Calculated properties

We ran RPBE on oxygen interstitial at the Σ75 asymmetric grain boundary (3 -4 0)/(2 -11 10) in face-centered cubic rhodium, misorientation angle 52.2° (site 148 of 164, sorted from most to least stable with an ML potential, 0.92 solute atoms nm⁻²) (remark: not checked against measurements) and found that its segregation energy relative to the most stable bulk Rh site (negative = bound) is -0.07 eV.